DFT results

Compound & System & Theory & Remark & Result \\
\hline
a 4-atom Mo cluster on α-cristobalite SiO2(101) with 2.4 OSiMe3 and 2.4 OH per nm² & lowest form found, unreacted with the surface & rev-vdW-DF2 & the same calculation in r2SCAN+rVV10 missed its lab check; an atom lies within the surface; may include a change of the surface itself; rests on an intact structure that is metastable against reacting with the surface; the program warned about an electronic state; a cluster reacted with the surface in this method; the flat form may be barely stable, or a saddle; the flat form isn't level & adatom detachment energy (one atom, final state an isolated adatom) 4.41 eV \\
amorphous InGaZnO4 of low density (4.75 g/cm³) & O atom (bonded to 2 Ga and 1 Zn; to 1 In, 1 Ga and 1 Zn without the defect; 2.14 Å from the defect) at an O vacancy (charge +2; the missing O was bonded to 2 In, 1 Ga and 1 Zn; nearest metals Ga at 2.1 Å, In at 2.2 Å, In at 2.7 Å, Zn at 2.9 Å and Ga at 3.1 Å) & r2SCAN & not checked against measurements; a learned potential made the glass; includes a lasting rearrangement of the glass; without the cell's charged background, about 0.2 eV higher per unit of positive charge; with the core hole its sign may differ & O 1s XPS binding energy shift (initial-state approximation) referenced to the mean of all O sites in the defect-free film 0.13 eV; O 1s BE shift (initial state only, same atom, defective minus pristine) 0.55 eV \\